Calculated properties

| compound | case | method | remark | E_TS − E_IS, with the adsorbed state as initial state (IS) [eV] | E_TS relative to the separated reactants [eV] |
|---|---|---|---|---|---|
| Si(100)-(2×1), with one H on each dimer atom | reaction Si-H* + SiMe3(NMe2) → Si-NMe2* + SiHMe3 (SiMe3(NMe2) = (dimethylamino)trimethylsilane), 1.18 nm² cell | rev-vdW-DF2//r2SCAN+rVV10 | r2SCAN+rVV10 missed its lab check on barriers | 1.34 | 0.89 |